Crystal	System	Functional	Remark	Result
rutile-phase TiO2 containing 1 In and 1 P in place of Ti atoms per 16 formula units	lowest arrangement found, stress-free, space group Cm, the ideal rutile cell's axes a ≤ b, single domain at 0 K and fixed strain	r2SCAN+rVV10 with PBEsol's Born charges and ε∞	this method missed its lab check; the cell is polar, so this may be a frozen ferroelectric's response; undoped rutile TiO2 comes out much too soft	permittivity between fields of ±1 MV/cm (along c) 146; polarization induced by 1 MV/cm (along c, in the stiffer sense) 11.60 μC/cm²; energy density stored at 1 MV/cm (along c, in the stiffer sense) 5.60 J/cm³; polarization induced by 1 MV/cm (along c, in the softer sense) 14.06 μC/cm²; energy density stored at 1 MV/cm (along c, in the softer sense) 7.18 J/cm³
reaction of NH2O⁻ with Ge(GeH3)3-H (a germanium cluster model) in water that breaks the Ge–H bond	3 further explicit waters, etchant at 1 mol/L, direct path with no adduct	ωB97M-V/SMD//B3LYP-D4	this method missed its lab check	Gibbs energy of the reactant complex relative to the separated reactants (25 °C) 23.6 kJ/mol; Gibbs energy of the transition state relative to the separated reactants (Ge-O forms, Ge-H breaks and H transfer, 25 °C) 122.9 kJ/mol; Gibbs energy of the product complex relative to the separated reactants (25 °C) 34.0 kJ/mol
Pd at the Σ13 (510)[001] symmetric tilt grain boundary in fcc Cu	one solute atom per 0.98 nm²	DFT (PBEsol)	only its sign in r2SCAN was checked against measurements	Rice-Wang change in the work of separation per solute atom (negative if embrittling) (solute left where the cleavage finds it) 0.44 eV
gaseous TaCl3(OiPr)2	name: trichlorodiisopropoxotantalum	ωB97M-V//ωB97X-D3(BJ)	-	Cl 3p share of the orbital emptied by vertical ionization 98 %; root-mean-square radius of the orbital emptied by vertical ionization 2.2 Å
pristine β-Ga2O3(010)	C atom (bonded to 2 C and N) of intact adsorbed aniline, coverage 0.73 per nm²	r2SCAN ΔSCF on r2SCAN+rVV10 geometries	not checked against measurements; the surface is metastable, as it has a lower form	core-level C 1s binding-energy shift (relative to C bonded to N and 2 C in gaseous aniline) 0.81 eV; initial-state part of the C 1s shift (relative to C bonded to N and 2 C in gaseous aniline) 2.18 eV; final-state (screening) part of the C 1s shift (relative to C bonded to N and 2 C in gaseous aniline) -1.37 eV
clean Co(0001)	reaction NMe2* → MeN=CH2* + H* (ligand's decomposition on a metal; following HNMe2 → NMe2* + H), 0.84 nm² cell	transition-state theory on r2SCAN+rVV10	-	log10 of the rate constant of crossing the barrier in s⁻¹ (100 °C) 5.6; log10 of the rate constant of crossing the barrier in s⁻¹ (200 °C) 7.2; log10 of the rate constant of crossing the barrier in s⁻¹ (300 °C) 8.2; log10 of the rate constant of crossing the barrier in s⁻¹ (400 °C) 9.0
O diffusion along the coincidence interface of Mo(110) with Si-terminated 3C-SiC(111)	matched at 6:5 surface cells, rotated by 19.5°, SiC strained by 2.3% and 0.2%	RPBE	the same calculation in r2SCAN missed its lab check; an idealized interface	energy of the substitutional O above the most stable state of O there 0.40 eV; energy of the interstitial O above the most stable state of O there 0.00 eV
amorphous indium-zinc oxide (1:3 In:Zn)	O atom (of those within 4 Å) whose 1s level changes most at an O vacancy (charge +2)	LAK with a full core hole on r2SCAN geometries	such values missed their lab check; a learned potential made the glass; some sites include a lasting rearrangement of the glass	centroid of the O K-edge absorption (over 528 to 548 eV, with 1 eV broadening, calibrated to ZnO's measured peak, mean over the 14 sites where it's bonded to 1 In and 3 Zn) 538.46 eV; centroid of the O K-edge absorption (over 528 to 548 eV, with 1 eV broadening, calibrated to ZnO's measured peak, mean over the 8 sites where it's bonded to 4 Zn) 538.53 eV; shift of the onset of the O K-edge absorption (relative to the same atom without the defect, mean over 34 sites) -0.21 eV; shift of the onset of the O K-edge absorption (relative to the same atom without the defect, lowest of 34 sites) -1.20 eV; shift of the onset of the O K-edge absorption (relative to the same atom without the defect, highest of 34 sites) 0.44 eV; scatter (1σ) of the shift of the onset of the O K-edge absorption (over 34 sites) 0.37 eV
clean Ir(111)	band of the symmetric Ir-O stretch of O bonded to three Ir (one mode per cell) at the reacting site after the step MoO2Cl2 → MoOCl2* + O*, 1.0 nm² cell	rev-vdW-DF2	such values missed their lab check in r2SCAN+rVV10; the product may have lower forms	harmonic wavenumber 518 cm-1
gas-phase dissociative electron attachment e⁻ + NbF4(OtBu) → NbF4 + OtBu⁻	-	B2GP-PLYP-D3(BJ)//ωB97X-D3(BJ)	not checked against measurements	thermochemical threshold energy at 0 K 2.48 eV
amorphous In-Ga-Zn oxide (In:Ga:Zn = 1:3:6)	O atom (bonded to 2 Ga and 1 Zn; 3.88 Å from the defect) at interstitial H (charge -1; as a hydroxyl; nearest metals Ga at 2.3 Å, Zn at 2.3 Å, Zn at 2.6 Å, Zn at 2.7 Å and Zn at 2.8 Å)	DFT (r2SCAN)	such values missed their lab check; a learned potential made the glass; metals trap two of the electrons, and in HSE06 such forms are almost never as stable as charge +1	quadrupole coupling C_Q of ¹⁷O 4.29 MHz; field-gradient asymmetry η 0.35
ZrO2 + 3.12 at.% Ca + 3.12 at.% W (cation basis), orthorhombic Pbca, antipolar	stress-free, one quasi-random Zr30CaWO64 cell	r2SCAN+rVV10	not checked against measurements	energy relative to the polar Pca21 phase -14.8 meV per formula unit